Computed values

At the optB86b-vdW level, a 5-layer stack of MoS2 in AbA CaC AcA BaB AbA stacking (sites lettered from the bottom, anions in capitals) (remark: not checked against measurements) shows a spacing between the facing atomic planes of layers 1 and 2 (from the bottom) of 3.039 Å, a spacing between the facing atomic planes of layers 2 and 3 (from the bottom) of 3.059 Å, a spacing between the facing atomic planes of layers 3 and 4 (from the bottom) of 3.038 Å and a spacing between the facing atomic planes of layers 4 and 5 (from the bottom) of 3.060 Å.
According to HSE06 ΔSCF on r2SCAN+rVV10 geometries, an O atom (in OH; bonded to H, and to Si of the surface; donating an H bond to O) of reacted O3 (split into OH (with H from the slab, on Si) and HO2 (with H from the slab, on Si)) on 4H-SiC(0001), with one H on each top Si atom (coverage 1.02 per nm²) (remark: other products may be lower) has a core-level O 1s binding energy (from the vacuum level of the adsorbate-free surface, calibrated to one measured line) of 536.86 eV.
According to RPBE, B at the Σ5 (310)[001] symmetric tilt grain boundary in fcc Ir (one solute atom per 0.94 nm²) (remark: the same calculation in r2SCAN missed its lab check) has a segregation energy from an interstitial site in bulk Ir (negative if bound) (most stable site) of -1.60 eV.
At the HSE06 on r2SCAN geometries level, an In atom (neighbours O at 2.00, 2.13, 2.17, 2.19 and 2.21 Å; nearest metal Ga at 3.05 Å; 5.24 Å from the defect) at an O vacancy holding one H (charge 0; as H on metal; the missing O was bonded to 1 In and 2 Ga; nearest metals Ga at 1.6 Å, Ga at 1.9 Å, In at 2.5 Å, Zn at 3.3 Å and In at 3.5 Å) in amorphous In-Ga-Zn oxide (In:Ga:Zn = 1:3:2) (remark: not checked against measurements; a learned potential made the glass; it may ionize in a larger cell; this method's Ga and In couplings were 30 to 70% too small in two measured radicals; the isotropic part lacks core polarization; this form is never the stable one in HSE06) shows an isotropic ¹¹⁵In hyperfine coupling of 61.6 MHz, a principal ¹¹⁵In hyperfine value (smallest in size) of 60.2 MHz, a principal ¹¹⁵In hyperfine value (middle in size) of 60.4 MHz and a principal ¹¹⁵In hyperfine value (largest in size) of 64.3 MHz.
At the DFT-HSE06 level, wurtzite-type Al₀.₆₇Sc₀.₃₃N substituted with calcium on 12.5% of the cation sites and compensating nitrogen vacancies on 4.17% of the nitrogen sites (stress-free, one quasi-random Al26Sc16Ca6N46 cell) (remark: the same calculation in r2SCAN+rVV10 missed its lab check; linear only in small strains) shows an electromechanical coupling kt² of 30.9 %.
According to rev-vdW-DF2, SiCl₂F₂ on the Co/Si-terminated (100) surface of CoSi (remark: this method missed its lab check on binding energies; an adsorbed state has a lower form, perhaps behind a barrier) has a harmonic free energy of adsorption at 10 Pa (200 °C) of 0.73 eV, a harmonic free energy of adsorption at 10 Pa (300 °C) of 0.97 eV and a harmonic free energy of adsorption at 10 Pa (400 °C) of 1.21 eV.
According to transition-state theory on rev-vdW-DF2//r2SCAN+rVV10, the reaction O-H* + Ru(EtCp)2 → O-Ru(EtCp)* + EtCpH (Ru(EtCp)2 = bis(ethylcyclopentadienyl)ruthenium) at a full inhibitor layer of bis(dimethylamino)dimethylsilane (bound by SiMe2(NMe2)2 + H* → SiC4H12N* + C2H7N; 2.1 per nm²), less one molecule per cell, on amorphous SiO₂ surface with an OH density of 4.1 nm⁻² (1.45 nm² cell, gas at 10 Pa) (remark: not checked against measurements; one patch of a glass that a learned potential made; the reference layer relaxed to a lower form; the slab has a lower form; with estimated vibrations) has a log10 of the net rate per site in s⁻¹, ignoring competing reactions (150 °C) of -23.9, a log10 of the net rate per site in s⁻¹, ignoring competing reactions (250 °C) of -19.1 and a log10 of the net rate per site in s⁻¹, ignoring competing reactions (350 °C) of -15.8.
At the PBE0-D3(BJ)//ωB97X-D3(BJ) level, gaseous SiF3(SMe) (name: trifluoro(methanethiolato)silane) (remark: not checked against measurements) shows a vertical ionization energy of 10.14 eV, an adiabatic ionization energy of 9.67 eV, an adiabatic electron affinity (the anion is in loosely held pieces) of 0.68 eV and an anion vertical detachment energy (the anion is in loosely held pieces) of 4.23 eV.
At the ωB97M-V/C-PCM//B3LYP-D4 level, the aqueous Al(OH)₂(H₂O)-NHAl(OH)₂(H₂O) + H₃PO₄ reaction (Al–N cleavage, AlN cluster model) (3 further explicit waters, etchant at 1 mol/L, a path on which the metal first binds the new group) (remark: this method missed its lab check; the metal has fewer neighbors than in many solids, so may react far more easily than its film; the metal may hold too few waters; ωB97M-V's barriers on metals are below measured ones; forms with a further bridge, which can be much lower, were left out) shows a Gibbs energy barrier at 25 °C (largest rise from the reactants or any minimum reached first) of 50.4 kJ/mol and a log10 of the Eyring rate per bond in s⁻¹ (25 °C, 1 mol/L of etchant) of 4.0.
According to ωB97M-V/SMD//B3LYP-D4, the first intermediate in the aqueous cleavage of the Si-N bond of Si(OH)2-NH in the ring Si(OH)2NH(SiH2NH) (a cluster model of silicon nitride) by acid hydrolysis with H3O⁺ (3 further explicit waters, etchant at 1 mol/L, associative path; at this point: adduct) has a Si-N Wiberg bond order (bond to the leaving group) of 0.78, an intrinsic atomic orbital charge on the central Si of 1.83 e and an intrinsic atomic orbital charge on the leaving N of -1.19 e.
According to r2SCAN-D4//PBE0-D3(BJ), the gas-phase reaction Si(nBu)Cl3 → SiHCl3 + C4H8 (C4H8: 1-butene) (remark: not checked against measurements) has a reaction enthalpy at 298 K of 142.5 kJ/mol.
At the r2SCAN+rVV10 level, Cl at the coincidence interface of Cu(111) with two sheets of graphene (one solute atom per 0.66 nm², matched at 12:13 surface cells, rotated by 16.1°, graphene strained by -1.5% and -1.5%) (remark: the same calculation in r2SCAN missed its lab check; an idealized interface, with no sites tried inside the graphene) shows a Rice-Wang change in the work of separation per solute atom (negative if embrittling) (solute on the graphene fracture surface) of 1.27 eV and a change in the work of separation per area (solute on the graphene fracture surface) of 0.31 J/m².
According to ωB97M-V/SMD//B3LYP-D4, the aqueous cleavage of the Si-O bond of Si(OH)3-OC2H5 (a cluster model of deposited SiO2) by F⁻ (3 further explicit waters, etchant at 1 mol/L, associative path) (remark: this method missed its lab check) has a gas-phase electronic part of the Gibbs energy barrier at 25 °C of -61.5 kJ/mol, a continuum solvation part of the Gibbs energy barrier at 25 °C of 57.6 kJ/mol, a zero-point part of the Gibbs energy barrier at 25 °C of 12.0 kJ/mol, a thermal enthalpy part of the Gibbs energy barrier at 25 °C of -8.4 kJ/mol and an entropic (-TΔS) part of the Gibbs energy barrier at 25 °C of 74.8 kJ/mol.
According to HSE06-D3(BJ)//r2SCAN+rVV10, the etch step (*Ge)SiF3 + *Ge-F → *Ge + *Ge + SiF4(g) (SiF4 leaving, with a neighbour's F; once the site has reacted with 2 F2; Ge in place of two of the site's Si neighbours) on Si(100)-(2×1), with one F on each dimer atom (1.18 nm² cell) (remark: r2SCAN+rVV10 missed its lab check on desorption) has a reaction energy (to the separated products) of -0.20 eV and a desorption energy of the gaseous product of 0.37 eV.
According to DFT (LDA), a (110)-oriented rock-salt SrO/BaO superlattice (1 and 1 cation planes in turn, stress-free, space group P4mm, pseudocubic axes a ≤ b) (remark: not checked against measurements; functionals disagree on how polar it is; the cell is polar, so this may be a frozen ferroelectric's response) has an ionic polarization from formal charges of 12.6 μC/cm².
At the PBEsol (partly with r2SCAN force constants) + T-matrix and Boltzmann transport level, an interstitial hydrogen atom in AlN (aluminium nitride) (charge +1, no free-carrier scattering, 1e20 defects/cm³, averaged over directions) (remark: the same calculation in r2SCAN missed its lab check on dopants that give free carriers; the defect's scattering is probably a little low; rough, as an atom is too loosely held to be harmonic) shows a reduction of the lattice thermal conductivity at 300 K of 64 % and an added thermal resistivity at 300 K of 5.7 m K/kW.